Simulation summary

formula	system	functional	remark	result
a-InGaZnO4 at a low density of 5.53 g/cm³	O atom (bonded to 2 In and 1 Zn; 3.09 Å from the defect) at an O vacancy (charge +2; the missing O was bonded to 3 In and 1 Zn; nearest metals In at 2.2 Å, In at 2.4 Å, In at 2.8 Å, In at 3.3 Å and Zn at 3.5 Å)	HSE06 on r²SCAN geometries	such values missed their lab check; a learned potential made the glass; includes a lasting rearrangement of the glass	quadrupole coupling C_Q of ¹⁷O 5.70 MHz
non-crystalline In–Ga–Zn oxide with [In]:[Ga]:[Zn] = 5:1:6	O atom (bonded to 2 In, 1 Ga and 1 Zn; 2.49 Å from the defect) at an O vacancy (charge +2; the missing O was bonded to 1 In, 1 Ga and 2 Zn; nearest metals Zn at 2.0 Å, Ga at 2.1 Å, In at 2.3 Å, Zn at 2.8 Å and Zn at 3.0 Å)	r2SCAN meta-GGA	such values missed their lab check; a learned potential made the glass	quadrupole coupling C_Q of ¹⁷O -2.93 MHz; field-gradient asymmetry η 0.81
amorphous In2O3	O atom (bonded to 3 In; to 4 In without the defect; 2.91 Å from the defect) at an O vacancy holding one H (charge +1; as H on metal; the missing O was bonded to 4 In; nearest metals In at 2.2 Å, In at 2.2 Å, In at 2.4 Å, In at 2.6 Å and In at 3.6 Å)	r2SCAN meta-GGA	such values missed their lab check; a learned potential made the glass; includes a lasting rearrangement of the glass	quadrupole coupling C_Q of ¹⁷O 4.37 MHz; field-gradient asymmetry η 0.60
amorphous In-Ga-Zn oxide (In:Ga:Zn = 3:1:2)	O atom (bonded to 1 In, 1 Ga and 1 Zn at 1.85 to 2.19 Å), defect-free, quenched sample 7	LAK on r²SCAN geometries	such values missed their lab check; a learned potential made the glass	quadrupole coupling C_Q of ¹⁷O 4.14 MHz
amorphous In-Ga oxide (In:Ga = 1:2)	O atom (bonded to 2 In and 2 Ga at 1.90 to 2.27 Å), defect-free, quenched sample 2	r²SCAN with semicore states	such values missed their lab check; a learned potential made the glass	quadrupole coupling C_Q of ¹⁷O -2.55 MHz
non-crystalline In–Ga–Zn oxide with [In]:[Ga]:[Zn] = 4:2:3	O atom (bonded to 1 In and 3 Zn at 1.97 to 2.14 Å), sample 6, generated by quenching, no defect introduced	r²SCAN with semicore states	such values missed their lab check; a learned potential made the glass	quadrupole coupling C_Q of ¹⁷O 2.52 MHz
non-crystalline In–Ga–Zn oxide with [In]:[Ga]:[Zn] = 2:1:1	O atom (bonded to 2 In, 1 Ga and 1 Zn; 3.36 Å from the defect) at an O vacancy (charge 0; the missing O was bonded to 1 In, 1 Ga and 1 Zn; nearest metals Ga at 1.4 Å, In at 1.8 Å, Zn at 2.0 Å, In at 3.6 Å and In at 3.8 Å)	LAK on r²SCAN geometries	such values missed their lab check; a learned potential made the glass	quadrupole coupling C_Q of ¹⁷O 0.89 MHz
non-crystalline In–Ga–Zn oxide with [In]:[Ga]:[Zn] = 2:1:2	O atom (neighbours Zn at 1.87 Å (which has 4 O), Zn at 1.91 Å (4 O), In at 2.03 Å (5 O); 3.4 Å from the defect) at an O vacancy holding one H (charge -1; as H on metal; the missing O was bonded to 2 In and 2 Zn; nearest metals Zn at 2.0 Å, In at 2.1 Å, In at 2.3 Å, Zn at 2.4 Å and Ga at 2.7 Å)	LAK on r²SCAN geometries	such values missed their lab check; a learned potential made the glass; it may ionize in a larger cell; metals trap two of the electrons, and in HSE06 such forms are almost never as stable as charge +1	quadrupole coupling C_Q of ¹⁷O 3.72 MHz; field-gradient asymmetry η 0.55